r²SCAN-D4//ωB97X-D3(BJ) run on gaseous OsO3F2, name: difluorotrioxoosmium (remark: not checked against measurements; the double hybrid and the other functionals disagree) finished: vertical IP = 13.20 eV, IE_ad = 11.95 eV, vertical detachment energy of the anion = 3.92 eV
r2SCAN meta-GGA run on a-In–Ga–Zn–O with cation ratio In:Ga:Zn = 4:1:1, O atom (bonded to 3 In and 1 Zn; 2.78 Å from the defect) at interstitial H (charge -1; as a hydroxyl; nearest metals Ga at 2.5 Å, Zn at 2.7 Å, In at 2.7 Å, Zn at 3.1 Å and In at 3.2 Å) (remark: not checked against measurements; a learned potential made the glass; it may ionize in a larger cell; metals trap two of the electrons, and in HSE06 such forms are almost never as stable as charge +1; without the cell's charged background, about 0.2 eV higher per unit of positive charge; with the core hole its sign may differ) finished: initial-state contribution to the O 1s binding energy shift from the average over O atoms in the defect-free film = 0.15 eV, O 1s binding energy shift in the initial-state approximation, relative to the same atom without the defect = 0.16 eV
r²SCAN on r²SCAN+rVV10 geometries run on bare RuAl(110), reacted SiCl2 (split into ClSi (on Al and Ru) and Cl (on Al and Ru)), coverage 1.00 per nm² (remark: other products may be lower) finished: Φ_(surface+adsorbate) = 5.02 eV
transition-state theory on optB88-vdW//r²SCAN+rVV10 run on methylated amorphous SiO2 with 2.8 × 10¹⁴ Si-CH3/cm² and 1.4 × 10¹⁴ OH/cm² (SiOCH model), p-toluidine adsorbed, lateral cell area: 1.45 nm² (remark: not checked against measurements; one patch of a glass that a learned potential made; the slab may have a lower form) finished: Ea(molecular desorption, 250 °C) in the Arrhenius rate law = 1.16 eV, log10(k_des/s⁻¹) for molecular desorption at 150 °C = 4.5, log10(k_des/s⁻¹) for molecular desorption at 250 °C = 7.2, log10(k_des/s⁻¹) for molecular desorption at 350 °C = 9.0, log10(k_des/s⁻¹) for molecular desorption at 450 °C = 10.2
HSE06 hybrid DFT run on beta-trisilicon tetranitride, Fe-for-Si substitution, net charge: -2, number of unpaired electrons: 4 (remark: its small supercell probably lowers the symmetry) finished: on-site IFC of Fe (softest axis) = 11.5 eV/Å², on-site IFC of Fe (intermediate axis) = 16.4 eV/Å², largest eigenvalue of the on-site force-constant matrix of Fe = 20.3 eV/Å²
HSE06 hybrid DFT run on alpha-aluminum(III) oxide, N interstitial, charge 0, spin 1/2, about C1 symmetry, nucleus: O with 4 Al at 1.86 to 1.99 Å, 2.52 Å from the atom with the most spin finished: isotropic part of the ¹⁷O hyperfine tensor = -4.60 MHz, anisotropic part b of the ¹⁷O hyperfine interaction (A∥ = a_iso + 2b) = -1.87 MHz, electric quadrupole interaction constant eQV_zz/h of O-17 = 2.19 MHz, EFG asymmetry parameter η = 0.55, net unpaired spin inside the atomic Voronoi polyhedron = 0.009 electrons, s-projected spin magnetization within the atom's PAW sphere = 0.001 electrons
HSE06 on r²SCAN geometries run on a-InGaZnO4, Ga atom (bonded to 5 O; 3.81 Å from the defect) at interstitial H (charge +1; as a hydroxyl; nearest metals Zn at 2.5 Å, Zn at 2.5 Å, In at 2.6 Å, In at 2.8 Å and In at 3.1 Å) (remark: such values missed their lab check; a learned potential made the glass; includes a lasting rearrangement of the glass) finished: ⁷¹Ga QCC (C_Q) = -13.3 MHz
GGA-PBEsol run on Pd3Te2 [Cmcm, No. 63], DFT-r2SCAN optimised structure, a0 < c0 < b0 finished: average Fermi velocity = 5.75 ×10⁵ m/s
GGA-PBEsol run on Ta grown pseudomorphically on Ti(0001) (remark: the same calculation in r2SCAN+rVV10 missed its lab check on wetting; the slab's magnetism may be an artefact; a layer relaxed to another structure in this method) finished: energy change per atom on transferring metal from its unstrained bulk to monolayer 3 = 0.12 eV
HSE06 hybrid DFT run on anatase TiO2 [I41/amd], vacancy of Ti, charge -3, spin 1/2, about C2v symmetry, nucleus: O with 3 Ti at 1.94 to 1.99 Å, 2.66 Å from the atom with the most spin, mean of 4 alike (remark: this charge is never the stable one) finished: isotropic part of the ¹⁷O hyperfine tensor = -10.7 MHz, anisotropic part b of the ¹⁷O hyperfine interaction (A∥ = a_iso + 2b) = -7.25 MHz, electric quadrupole interaction constant eQV_zz/h of O-17 = -1.25 MHz, EFG asymmetry parameter η = 0.33, net unpaired spin inside the atomic Voronoi polyhedron = 0.041 electrons, s-projected spin magnetization within the atom's PAW sphere = 0.002 electrons
r2SCAN meta-GGA run on Ru_Ir in a-Ir45Ta55, sample mean, one value per site (remark: not checked against measurements; a learned potential made the glass; only 2 sites gave a value) finished: ΔE_sub, reference: bulk Ru, bulk Ir = 0.54 eV
ωB97M-V//ωB97X-D3(BJ) run on gaseous MoCl3(PMe3), name: trichloro(trimethylphosphine)molybdenum (remark: a ground state's spin is unsure) finished: Mo(4d) character of the hole left by vertical ionisation = 63 %, Cl(3p) character of the hole left by vertical ionisation = 30 %, weight of the vertical-ionisation hole orbital outside the span of the occupied free-atom shells = 4 %, rms radius of the hole orbital for vertical ionization = 1.7 angstrom
ωB97M-V//ωB97X-D3(BJ) run on gaseous Ir(MeCp)(C2H4), name: (ethylene)(methylcyclopentadienyl)iridium finished: iridium 5d content of the orbital containing the added electron in the relaxed negative ion = 54 %, carbon 2p content of the orbital containing the added electron in the relaxed negative ion = 33 %, hydrogen 1s content of the orbital containing the added electron in the relaxed negative ion = 4 %, iridium 6s content of the orbital containing the added electron in the relaxed negative ion = 4 %, √⟨r²⟩ of the excess-electron orbital at the anion's equilibrium structure = 1.9 angstrom
ωB97M-V//ωB97X-D3(BJ) run on gas-phase dissociation SeMe(CF3)⁺ → Se(CF3) + CH3⁺ (remark: not checked against measurements) finished: 0 K dissociation energy = 3.32 eV
HSE06 ΔSCF on r²SCAN+rVV10 geometries run on aminated m-HfO2(001) with 3.8 bridging NH2/nm² and 3.8 bridging OH/nm², surface N atom (bonded to H and 2 Hf, and to Hf of the adsorbate; 0.1 Å below the adsorbate-free surface's top heavy atom) beside the adsorbed product of the step N-H* + HfCl4 → N-HfCl3* + HCl, θ = 0.95 nm⁻² (remark: its lab check passed, but had no case like this; the surface is metastable, as it has a lower form; the product may have lower forms) finished: nitrogen 1s ionisation energy referred to the adsorbate-free surface's vacuum level after calibration against a single measured line = 400.98 eV
DFT-LDA run on polar orthorhombic (Pca21) HfO2 with Ga on 12.5% of the cation sites and Ta on 12.5% of the cation sites, stress-free, one quasi-random Hf24Ga4Ta4O64 cell (remark: not checked against measurements) finished: lattice constant a = 5.187 angstrom, lattice constant b = 4.925 angstrom, cell length c = 4.966 angstrom
LAK on r²SCAN geometries run on amorphous In-Ga-Zn oxide (In:Ga:Zn = 10:1:1), O atom (bonded to 4 In; 3.16 Å from the defect) at an O vacancy (charge +2; the missing O was bonded to 4 In; nearest metals In at 2.3 Å, In at 2.4 Å, In at 2.4 Å, In at 2.8 Å and In at 3.4 Å) (remark: such values missed their lab check; a learned potential made the glass) finished: C_Q(¹⁷O) = -0.66 MHz
optB88-vdW//rev-vdW-DF2 run on reaction Ru(cod)(CO)3* + O* → Ru(cyclo[CCH2CH2CHCHCH2CH2CH])(CO)3* + OH* on Ru(0001), cod: 1,5-cyclooctadiene (remark: this method puts whole depositions too far uphill; a ligand is bound by another atom than usual) finished: ΔE_rxn (species adsorbed separately) = 0.54 eV
DD-RSH-CAM run on B-ditantalum pentoxide, Si interstitial (remark: this charge state isn't settled) finished: dNN(Si–O) at q = +4 = 1.74 angstrom, dNN(Si–O) at q = +3 = 1.72 angstrom
r²SCAN+rVV10 run on isolated Ru adatom on Ta(110) whose top layer contains Al at a fraction of 1/4 (remark: not checked against measurements; the added element's arrangement is assumed) finished: activation energy for adatom hopping along the easiest direction = 1.165 eV, surface exchange barrier = 1.351 eV
rev-vdW-DF2 run on reaction SiOH* → OH* + Si* on Mo/Si-terminated tetragonal MoSi2(110) (remark: this method missed its lab check; the barrier may be too low, as DFT didn't follow the whole path) finished: transition-state energy relative to the adsorbed reactant = 0.76 eV
r²SCAN+rVV10 run on isolated slab of 3 cation layers cut parallel to the (001) plane of β-Ga2O3 (space group C2/m), Miller indices referred to a 12.2 × 3.0 × 5.8 Å cell, clean surface (remark: not checked against measurements; it may have no barrier to the lower form; only metastable) finished: layer-averaged bond length for cation layer 1 (layer 1 at the face with the higher vacuum level) = 1.866 angstrom, layer-averaged bond length for cation layer 2 (layer 1 at the face with the higher vacuum level) = 1.923 angstrom, layer-averaged bond length for cation layer 3 (layer 1 at the face with the higher vacuum level) = 1.886 angstrom
HSE06 on r²SCAN+rVV10 geometries run on GaN:La (8.33 cat%), layered hexagonal structure with the layers fixed flat, +1% biaxial strain relative to the wurtzite phase's (0001) plane, one Ga44La4N48 SQS cell (remark: not checked against measurements) finished: VBM relative to the wurtzite film's VBM (anion-aligned) = 0.01 eV, lowest unoccupied level with respect to that of the wurtzite film, using the anions for alignment = 0.11 eV
HSE06 hybrid DFT run on polar orthorhombic (Pca21) ZrO2 with Ni on 9.38% of the cation sites and compensating vacancies on 4.69% of the O sites, relaxed lattice parameters and positions (zero stress), one Zr29Ni3O61 SQS, no configurational averaging (remark: not checked against measurements) finished: calculated band gap (counting any defect levels) = 4.57 eV
r2SCAN meta-GGA run on a-In–Ga–Zn–O with cation ratio In:Ga:Zn = 5:1:3, In atom (with a share of the trapped electrons; neighbours O at 2.12, 2.23, 2.25, 2.25 and 2.29 Å; nearest metal Zn at 3.07 Å; 2.61 Å from the defect) at interstitial H (charge -1; as a hydroxyl; nearest metals In at 2.5 Å, In at 2.6 Å, In at 2.6 Å, In at 2.7 Å and Zn at 3.4 Å) (remark: not checked against measurements; a learned potential made the glass; it may ionize in a larger cell; metals trap two of the electrons, and in HSE06 such forms are almost never as stable as charge +1; includes a lasting rearrangement of the glass; without the cell's charged background, about 0.2 eV higher per unit of positive charge; with the core hole its sign may differ) finished: initial-state contribution to the In 1s binding energy shift from the average over In atoms in the defect-free film = 0.14 eV, In 1s binding energy shift in the initial-state approximation, relative to the same atom without the defect = 0.74 eV
r²SCAN with semicore states run on amorphous In-Ga oxide (In:Ga = 1:1), Ga atom (bonded to 5 O at 1.84 to 2.14 Å), defect-free, quenched sample 4 (remark: such values missed their lab check; a learned potential made the glass) finished: ⁷¹Ga QCC (C_Q) = -13.5 MHz
r²SCAN-D4//PBE0-D3(BJ) run on gas-phase reaction TiCp(OH)3 → TiCp(OH)2 + OH (remark: not checked against measurements) finished: bond dissociation enthalpy at 298 K = 406.3 kJ/mol
HSE06 hybrid DFT run on wurtzite cadmium monosulfide, Ag-for-Cd substitution, μi = μi(pure element) for every species (remark: a lower state may be missing; not checked against measurements) finished: defect formation energy E^f for a mid-gap Fermi level = 1.98 eV, equilibrium charge state for a mid-gap Fermi level = -1 e, formation energy E_f of the defect with charge 0 for a Fermi level at the top of the valence band = 2.52 eV, formation energy E_f of the defect with charge -1 for a Fermi level at the top of the valence band = 3.09 eV
ωB97X-D3(BJ) run on gaseous Zr(OMe)4, name: tetramethoxozirconium finished: Zr Hirshfeld charge = 0.87 e, Hirshfeld partial charge of each methoxide ligand = -0.22 e
PBE0-D3(BJ) on r²SCAN+rVV10 geometries run on carbon-doped oxide (SiCOH) with one CH3 per Si (amorphous Si22C22O33H66 model), reaction Si-O + NH3 → Si-NH2 + H-O of one molecule with one Si-O bond, at a typical Si–O–Si linkage of 133°, breaking bond 1.63 Å, target Si bonded to 3 O and 1 C, leaving O to 2 Si (remark: barely checked against measurements; the glass is a bond-switching model; probably about 0.2 eV too low, to judge by coupled cluster on molecules) finished: E(TS) − E(free molecule) − E(empty glass) = 1.59 eV, E_act with respect to the molecule's most favorable state next to the bond = 1.70 eV
CCSD(T)//ωB97X-D3(BJ) run on TaF + H⁺ + 2e⁻ channel in the electron ionization of gas-phase TaHF (remark: not checked against measurements; a ground state's spin is unsure; spin-contaminated) finished: thermochemical threshold at 0 K = 16.25 eV
B2GP-PLYP-D3(BJ)//ωB97X-D3(BJ) run on electron-impact ion-pair formation from gas-phase Fe(CO)3(PH3) producing Fe(CO)3⁻ and PH3⁺ (remark: not checked against measurements; a ground state's spin is unsure; spin-contaminated) finished: thermochemical threshold at 0 K = 9.29 eV